crystal  symmetry  system  method  calculated band gap [eV]
intermetallic MnAu2Ag6  P-1  uniaxially strained by +2% along [100]  HISS  0.00